Simulation summary

bare β-Si3N4(0001), surface Si atom (bonded to 3 N, and to Cl of the adsorbate; 0.3 Å below the adsorbate-free surface's top heavy atom; one of 3 alike) beside intact adsorbed ZrCl4, coverage 0.67 per nm²
functional: HSE06 ΔSCF on r2SCAN+rVV10 geometries
remark: its lab check passed, but had no case like this; the surface is metastable, as it has a lower form
Si 2p3/2 core-electron binding energy (CEBE) from the adsorbate-free substrate's vacuum level on a scale anchored to one measured line: 107.63 eV
ΔBE(Si 2p3/2) vs. the substrate peak: 0.81 eV

bare Mo(110), Si atom (in F3Si; bonded to 3 F, and to Mo of the surface) of reacted SiF4 (split into F3Si (on Mo) and F (on Mo)), coverage 0.89 per nm²
functional: RPBE ΔSCF on r2SCAN+rVV10 geometries
remark: its lab check passed, but had no case like this; other products may be lower
Si 2p3/2 core-level binding energy relative to EF (calibrated against one experimental peak): 101.74 eV

dried amorphous SiO2, with strained, exposed Si and 1.4 free OH per nm², surface Si atom (bonded to 4 O, and to O of the adsorbate; 1.5 Å below the adsorbate-free surface's top heavy atom) beside intact adsorbed acetic acid, coverage 0.69 per nm²
functional: r2SCAN ΔSCF on r2SCAN+rVV10 geometries
remark: its lab check passed, but had no case like this; one small patch, and a learned potential made the glass; the surface is metastable, as it has a lower form; at best metastable, as a reacted form is lower
Si 2p3/2 core-electron binding energy (CEBE) from the adsorbate-free substrate's vacuum level on a scale anchored to one measured line: 109.69 eV
ΔBE(Si 2p3/2) vs. the substrate peak: 0.88 eV
initial-state component of the Si 2p3/2 binding energy shift with respect to the substrate line: 1.11 eV
final-state component of the Si 2p3/2 CLS (referenced to the substrate line): -0.23 eV

clean Si(100)-p(2×2) with buckled dimers, surface Si atom (bonded to 3 Si, and to Cl of the adsorbate; 0.3 Å below the adsorbate-free surface's top heavy atom) beside reacted HCl (split into Cl (on Si) and H (on Si)), coverage = 0.85/nm2
functional: r2SCAN ΔSCF on r2SCAN+rVV10 geometries
remark: other products may be lower
Si 2p3/2 core-electron binding energy (CEBE) from the adsorbate-free substrate's vacuum level on a scale anchored to one measured line: 105.07 eV
ΔBE(Si 2p3/2) vs. the substrate peak: 0.82 eV
initial-state component of the Si 2p3/2 binding energy shift with respect to the substrate line: 0.58 eV
final-state component of the Si 2p3/2 CLS (referenced to the substrate line): 0.24 eV

clean CoSi2(111) with the surface stacking sequence Si/Co/Si, surface Si atom (bonded to 3 Co and Si, and to S of the adsorbate; 0.1 Å above the adsorbate-free surface's top heavy atom; one of 2 alike) beside reacted COS (split into CO (on Co) and S (on Co and Si)), coverage = 0.91/nm2
functional: r2SCAN ΔSCF on r2SCAN+rVV10 geometries
remark: its lab check passed, but had no case like this; other products may be lower
Si 2p3/2 core-level binding energy relative to EF (calibrated against one experimental peak): 99.14 eV
ΔBE(Si 2p3/2) vs. the substrate peak: -0.25 eV
initial-state component of the Si 2p3/2 binding energy shift with respect to the substrate line: -0.05 eV
final-state component of the Si 2p3/2 CLS (referenced to the substrate line): -0.20 eV

bare C54-TiSi2(001), surface Si atom (bonded to 2 Si and 4 Ti, and to C of the adsorbate; level with the adsorbate-free surface's top heavy atom) beside intact adsorbed acetic acid, coverage 0.64 per nm²
functional: RPBE ΔSCF on r2SCAN+rVV10 geometries
remark: its lab check passed, but had no case like this; the thin slab distorts; the surface is metastable, as it has a lower form
Si 2p3/2 core-level binding energy relative to EF (calibrated against one experimental peak): 99.37 eV
ΔBE(Si 2p3/2) vs. the substrate peak: 0.29 eV

Si0.5Ge0.5(100)-(2×1) slab whose dimer atoms each carry one H, surface Si atom (bonded to Si and Ge, and to 2 F of the adsorbate; 0.6 Å below the adsorbate-free surface's top heavy atom) beside reacted ClF3 (split into Cl (on Si) and 3 × F (on Si)), coverage = 0.82/nm2
functional: HSE06 ΔSCF on r2SCAN+rVV10 geometries
remark: one random arrangement of the alloy; other products may be lower
Si 2p3/2 core-electron binding energy (CEBE) from the adsorbate-free substrate's vacuum level on a scale anchored to one measured line: 106.16 eV
ΔBE(Si 2p3/2) vs. the substrate peak: 2.16 eV

pristine ruthenium (0001) substrate, Si atom (bonded to O and 3 C) of intact adsorbed SiMe3(OMe), coverage = 0.99/nm2
functional: r2SCAN ΔSCF on r2SCAN+rVV10 geometries
remark: its lab check passed, but had no case like this; the hole is probably overscreened in this small cell
Si 2p3/2 core-level binding energy relative to EF (calibrated against one experimental peak): 101.35 eV

pristine RuAl(110), Si atom (in BrSi; bonded to Br, and to 2 Ru of the surface) of reacted SiBr4 (split into BrSi (on Ru), 2 × Br (on Al and Ru) and Br (on Ru)), coverage = 1.00/nm2
functional: RPBE ΔSCF on r2SCAN+rVV10 geometries
remark: its lab check passed, but had no case like this; other products may be lower
Si 2p3/2 core-level binding energy relative to EF (calibrated against one experimental peak): 99.70 eV

bare Pt(111), Si atom (in C3H9Si; bonded to 3 C, and to Pt of the surface) of reacted SiMe3Cl (split into C3H9Si (on Pt) and Cl (on Pt)), coverage 0.94 per nm²
functional: r2SCAN ΔSCF on r2SCAN+rVV10 geometries
remark: its lab check passed, but had no case like this; other products may be lower
Si 2p3/2 core-level binding energy relative to EF (calibrated against one experimental peak): 99.02 eV

Ir(111), with a quarter layer of O in fcc hollows (2×2), Si atom (in SiH2; bonded to 2 H, and to O and Ir of the surface) of reacted SiH4 (split into SiH2 (on Ir and O) and 2 × H (on Ir)), coverage 0.98 per nm²
functional: PBEsol ΔSCF on r2SCAN+rVV10 geometries
remark: its lab check passed, but had no case like this; other products may be lower
Si 2p3/2 core-level binding energy relative to EF (calibrated against one experimental peak): 100.04 eV

4H-SiC(0001), with one OH on each top Si atom
functional: HSE06 ΔSCF on r2SCAN+rVV10 geometries
remark: an idealized termination
binding energy Eb of the 2p3/2 level of interior silicon approximately 6 Å deep (with respect to the vacuum level, aligned to one measured peak): 105.47 eV
binding energy Eb of the 1s level of interior carbon approximately 6 Å deep (with respect to the vacuum level, aligned to one measured peak): 287.85 eV

bare, unpassivated NiSi(010) (space group No. 62, Pnma setting, b shortest), surface Si atom (bonded to 4 Ni and Si, and to Cl of the adsorbate; 0.1 Å above the adsorbate-free surface's top heavy atom) beside reacted SiMeCl3 (split into CH3Cl2Si (on Ni and Si) and Cl (on Si)), coverage = 0.89/nm2
functional: r2SCAN ΔSCF on r2SCAN+rVV10 geometries
remark: its lab check passed, but had no case like this; the thin slab distorts; the surface is metastable, as it has a lower form; other products may be lower
Si 2p3/2 core-level binding energy relative to EF (calibrated against one experimental peak): 99.87 eV
ΔBE(Si 2p3/2) vs. the substrate peak: 0.30 eV
initial-state component of the Si 2p3/2 binding energy shift with respect to the substrate line: 0.21 eV
final-state component of the Si 2p3/2 CLS (referenced to the substrate line): 0.09 eV

bare α-Al2O3 (0001) substrate, Si atom (in H8NSi3; bonded to 2 H and N, and to 3 O of the surface) of reacted trisilylamine (split into H8NSi3 (on Al and O) and H (on Al)), coverage = 0.73/nm2
functional: PBEsol ΔSCF on r2SCAN+rVV10 geometries
remark: its lab check passed, but had no case like this; other products may be lower
Si 2p3/2 core-electron binding energy (CEBE) from the adsorbate-free substrate's vacuum level on a scale anchored to one measured line: 106.10 eV

OH-terminated m-HfO2(-111) (terminal OH: 2.3 nm⁻², bridging OH: 2.3 nm⁻²), Si atom (bonded to 2 H and Si, and to O of the surface) of intact adsorbed Si2H6, coverage = 0.76/nm2
functional: r2SCAN ΔSCF on r2SCAN+rVV10 geometries
remark: its lab check passed, but had no case like this
Si 2p3/2 core-electron binding energy (CEBE) from the adsorbate-free substrate's vacuum level on a scale anchored to one measured line: 105.72 eV

bare non-crystalline InGaZnO4, Si atom (in ClH2Si; bonded to 2 H and Cl, and to O of the surface) of reacted SiH2Cl2 (split into ClH2Si (on O and Zn) and Cl (on Ga)), coverage = 0.86/nm2
functional: r2SCAN ΔSCF on r2SCAN+rVV10 geometries
remark: its lab check passed, but had no case like this; one small patch, and a learned potential made the glass; other products may be lower
Si 2p3/2 core-electron binding energy (CEBE) from the adsorbate-free substrate's vacuum level on a scale anchored to one measured line: 108.05 eV

gaseous tetrakis(dimethylamino)silane (Si(NMe2)4), Si atom (bonded to 4 N), gas phase, single molecule
functional: PBEsol ΔSCF on r2SCAN+rVV10 geometries
silicon 2p3/2 ionisation energy referred to the vacuum level and calibrated against one measured line: 106.01 eV
shift in Si 2p3/2 core ionisation energy relative to silicon attached to 4 H in SiH4 gas: -1.09 eV

gaseous bis(bis(trimethylsilyl)amido)tin (Sn(hmds)2), Si atom (bonded to N and 3 C; one of 4 alike), gas phase, single molecule
functional: PBEsol ΔSCF on r2SCAN+rVV10 geometries
silicon 2p3/2 ionisation energy referred to the vacuum level and calibrated against one measured line: 105.57 eV
shift in Si 2p3/2 core ionisation energy relative to silicon attached to 4 H in SiH4 gas: -1.53 eV

pristine rhodium (111) substrate, Si atom (bonded to 3 N, and to 2 Rh of the surface) of intact adsorbed SiH(NMe2)3, coverage = 1.01/nm2
functional: RPBE ΔSCF on r2SCAN+rVV10 geometries
remark: its lab check passed, but had no case like this; partly dissociated, with a bond stretched by over 18%; at best metastable, as a reacted form is lower
Si 2p3/2 core-level binding energy relative to EF (calibrated against one experimental peak): 100.36 eV